Computed values

DD-r2SCAN + one-dimensional multiphonon theory with HSE06 coupling predicts that the Mn_Hf defect in ordered Hf0.5Zr0.5O2 (Pc) (net spin 2 μB at charge +1 and 3 μB at charge 0) (remark: the spin is unsure; may be a broken-symmetry spin state; the host also self-traps holes; from an extrapolated curve; such values missed their lab check badly, and real capture can be far faster) has a direct multiphonon capture cross-section at 300 K (hole capture at charge 0) of 1.2e-14 cm².
r²SCAN predicts that an O atom (bonded to 2 In and 1 Ga; 3.44 Å from the defect) at interstitial H (charge -1; as a hydroxyl; nearest metals Zn at 2.4 Å, Zn at 2.4 Å, Zn at 2.6 Å, In at 2.9 Å and In at 3.0 Å) in amorphous In-Ga-Zn oxide (In:Ga:Zn = 2:1:2) (remark: not checked against measurements; a learned potential made the glass; it may ionize in a larger cell; metals trap two of the electrons, and in HSE06 such forms are almost never as stable as charge +1; includes a lasting rearrangement of the glass; without the cell's charged background, about 0.2 eV higher per unit of positive charge; with the core hole its sign may differ) has an initial-state O 1s binding-energy shift (relative to its element's mean in the defect-free film) of -0.14 eV and an initial-state O 1s binding-energy shift (relative to the same atom without the defect) of 0.31 eV.
scalar-relativistic PBE0 predicts that the N–Pd pair (neutral atoms, isolated) (lowest electronic state found, relative to the separate atoms) (remark: not checked against measurements) has an interaction energy (1 Å apart) of 35.90 eV, an interaction energy (1.1 Å apart) of 20.18 eV, an interaction energy (1.2 Å apart) of 10.55 eV, an interaction energy (1.3 Å apart) of 4.740 eV, an interaction energy (1.4 Å apart) of 1.329 eV and an interaction energy (1.5 Å apart) of -0.577 eV.
r2SCAN+rVV10 predicts that wurtzite AlN with Mg on 16.7% of the cation sites and Hf on 16.7% of the cation sites ((0001) film at +3% biaxial strain, one quasi-random Al32Mg8Hf8N48 cell) (remark: not checked against measurements) has a longitudinal sound speed along c at open circuit of 7.28 km/s.
r²SCAN gives polar orthorhombic (Pca21) ZrO2 with Lu on 12.5% of the cation sites and Ta on 12.5% of the cation sites (stress-free, one quasi-random Zr24Lu4Ta4O64 cell, single domain, axis 1 the long one and 3 along the polarization as counted from fluorite) (remark: not checked against measurements) a piezoelectric constant e33 of -1.57 C/m², a piezoelectric constant e31 of -2.32 C/m², a piezoelectric constant e32 of -1.88 C/m², a piezoelectric constant e15 of -0.37 C/m² and a piezoelectric constant e24 of 0.73 C/m².
r2SCAN+rVV10 predicts that the reaction Ru(tmm)(CO)3 → RuC7H6O3(CH3)* (in which the surface's Si-C bond parts, with what it took from the surface in brackets; Ru(tmm)(CO)3 = tricarbonyl(trimethylenemethane)ruthenium) on a-SiO2 (4.1 Si-CH3/nm²) (1.45 nm² cell) (remark: not checked against measurements; may include the release of crowding strain; one patch of a glass that a learned potential made; the slab may have a lower form) has a reaction energy (from the separated reactants to the adsorbed products) of 0.06 eV.
RPBE predicts that Ni diffusion along the Σ5(310)[001] STGB in fcc Cu (remark: the same calculation in r2SCAN missed its lab check) has a segregation energy from its most stable site in bulk Cu (negative if bound) of 0.00 eV.
HSE gives Ge_Si–V_C in 4H-SiC (P63mc) (4H polytype, charge +1, spin 1/2, on the hexagonal site of Si and the quasi-cubic site of C, about Cs symmetry, nucleus: Si with 4 C at 1.87 to 1.88 Å, 3.07 Å from the atom with the most spin) (remark: the isotropic part lacks core polarization) an isotropic ²⁹Si hyperfine coupling a of -13.1 MHz and an axial ²⁹Si hyperfine coupling b (A∥ = a + 2b) of -1.37 MHz.
r2SCAN + T-matrix gives In on Ga's site in wurtzite GaN (P63mc) (neutral) (remark: not checked against measurements) a resonant phonon-scattering frequency of 3.6 THz.
ωB97X-D3(BJ) gives the metathesis reaction TaBr5 + AlH(CH3)2 → TaHBr4 + Al(CH3)2Br in the gas phase a reaction entropy at 298 K and 1 bar of 14.1 J/(mol K) and a zero-point contribution to the reaction enthalpy of 5.5 kJ/mol.
scalar-relativistic CCSD(T) predicts that the Kr–Tc pair (neutral atoms, isolated) (lowest electronic state found, relative to the separate atoms) (remark: not checked against measurements) has an interaction energy (0.45 Å apart) of 3262.5 eV, an interaction energy (0.5 Å apart) of 2324.5 eV, an interaction energy (0.6 Å apart) of 1264.4 eV, an interaction energy (0.7 Å apart) of 753.0 eV, an interaction energy (0.8 Å apart) of 472.6 eV and an interaction energy (0.9 Å apart) of 302.3 eV.
PBEsol on r2SCAN+rVV10 geometries gives F in place of O at the 180° domain wall on (010) in polar orthorhombic (Pca21) Hf0.5Zr0.5O2 (with the tetragonal pattern reversed and the polar layers in register, which is locally Pbca, cations ordered in planes that alternate along c, charge +1, defect at (0.25, 0.25, 0.25) of the non-polar parent's cell, 4-fold O site, one defect per 53 Å² of wall, wall moving with oxygen crossing the cation plane) (remark: not checked against measurements; uncorrected for its images' field, which can attract the wall) a barrier for the wall to step through the defect (easier direction) of 0.810 eV, a barrier for the wall to step through the defect (harder direction) of 0.838 eV, a highest overall climb for the wall to pass the defect (easier direction) of 0.845 eV and a highest overall climb for the wall to pass the defect (harder direction) of 0.854 eV.
r2SCAN+rVV10//rev-vdW-DF2 gives surface decomposition of SiF3* to SiF2* + F* on the Si termination of NbSi2(10-12) (remark: not checked against measurements) a reaction energy (each species adsorbed separately) of 0.26 eV.
GGA-PBEsol predicts that the band of the symmetric N-H stretch of weakly hydrogen-bonded NH2 bonded to Si (2 modes per cell) at the reacting site before the step N-H* + SiMe2(NMe2)2 → N-SiMe(NMe2)2* + CH4 on β-Si3N4(0001) with 6.0 NH2 and 6.0 NH per nm² (1.5 nm² cell) has a mean length of the stretching bonds of 1.023 Å.
ωB97M-V//ωB97X-D3(BJ) predicts that the process e⁻ + Fe(CO)4 → Fe(CO)3⁻ + CO (DEA, gas phase) (remark: not checked against measurements; a ground state's spin is unsure) has a thermochemical threshold energy at 0 K of -0.09 eV.
RPBE on rescaled r2SCAN geometries predicts that Br bound to a monovacancy in Ir (Fm-3m) (Br next to 12 Ir) (remark: not checked against measurements; the small cell strains the interstitial, raising its energy) has a binding energy of interstitial Br to the vacancy (positive if they attract, without zero-point energy) of 7.43 eV and a binding energy of interstitial Br to the vacancy (positive if they attract, with zero-point energy from r2SCAN) of 7.48 eV.
r2SCAN + harmonic transition-state theory gives an O vacancy near the interface of amorphous Al2O3 on amorphous InGaZnO4 (1.2 Å into the amorphous Al2O3 from interface 1, total charge +1, reaction: H in the O vacancy → the vacancy + H on a nearby anion) (remark: one path at one site in one model; the reactants have a lower arrangement; only H's modes are counted; no tunnelling; not checked against measurements) a kinetic isotope effect on the forward rate, hydrogen over deuterium (at 125 °C) of 2.3 and a kinetic isotope effect on the forward rate, hydrogen over deuterium (at 400 °C) of 1.7.
LDA on r2SCAN+rVV10 geometries gives a free-standing (111) film of 5 cation layers cut from polar orthorhombic (Pca21) HfO2 (polar axis c, with 1 × (Cl⁻ added on the positive face and H⁺ added on the negative face) per 45 Å² cell) (remark: not checked against measurements) a surface energy (mean of both faces, relative to the crystal and free HCl at 0 K) of 1.12 J/m2, an energy relative to the bulk monoclinic (P21/c) phase and free HCl at 0 K of 364.0 meV per cation, an energy of the crystal that it was cut from relative to the bulk monoclinic (P21/c) phase of 48.6 meV per cation and an energy change from the bare film (per pair of charges put on the faces, taking up HCl, negative if favorable) of -3.048 eV.
r2SCAN ΔSCF on r2SCAN+rVV10 geometries gives an O atom (bonded to H and Si, and to Al of the surface) of intact adsorbed SiMe3(OH) on amorphous Al2O3 with 7.2 OH per nm² (coverage 0.90 per nm²) (remark: not checked against measurements; one small patch, and a learned potential made the glass; the surface is metastable, as it has a lower form) a core-level O 1s binding-energy shift (relative to O bonded to H and Si in gaseous SiMe3(OH)) of 0.95 eV, an initial-state part of the O 1s shift (relative to O bonded to H and Si in gaseous SiMe3(OH)) of 2.05 eV and a final-state (screening) part of the O 1s shift (relative to O bonded to H and Si in gaseous SiMe3(OH)) of -1.10 eV.
LDA on rescaled PBEsol geometries gives the (2 2 -1) surface of WSi2 (C11b structure, unreconstructed, vicinal to (110), third lowest-energy edge termination in PBEsol at midway chemical potentials, whose least coordinated atom is W with 5 neighbours, with 1 fewer Si atom per period than the crystal and its terraces would have) (remark: not checked against measurements) a surface energy (chemical potentials midway between the pure elements' limits) of 3.01 J/m2.
r²SCAN predicts that an In atom (bonded to 6 O; 3.79 Å from the defect) at an O vacancy (charge +2; the missing O was bonded to 3 In and 1 Ga; nearest metals In at 2.1 Å, In at 2.5 Å, In at 2.5 Å, Ga at 2.8 Å and Ga at 3.7 Å) in amorphous In-Ga-Zn oxide (In:Ga:Zn = 3:2:1) (remark: such values missed their lab check, which had only other elements; a learned potential made the glass) has a quadrupole coupling C_Q of ¹¹⁵In of 235 MHz and a field-gradient asymmetry η of 0.70.
scalar-relativistic MP2 predicts that the K–Hf pair (neutral atoms, isolated) (lowest electronic state found, relative to the separate atoms) (remark: not checked against measurements; lacks spin-orbit coupling, which matters here) has an interaction energy (2.8 Å apart) of 0.601 eV and an interaction energy (3 Å apart) of 0.224 eV.
rev-vdW-DF2 gives the decomposition of adsorbed Mo(HF)(NH)F to adsorbed Mo(NH)F and HF over the Mo/N-terminated (001) surface of β-Mo2N a Mo-F distance in the transition state (breaking bond) of 3.37 Å, a magnitude of the transition state's imaginary frequency (rigid slab) of 37 cm-1, a net Bader charge on the adsorbate in the transition state of -0.76 e and a zero-point correction to the forward barrier of -0.06 eV.
rev-vdW-DF2 gives Co/Si-terminated CoSi(100) with one Si atom 4.4 Å below the surface replaced by F a height of F above the clean surface's top atoms of -4.43 Å, a displacement of F from the lattice site of 0.32 Å, a distance from F to the nearest Co of 2.09 Å, a Bader charge of F of -0.71 e and a largest displacement of a host atom of 0.08 Å.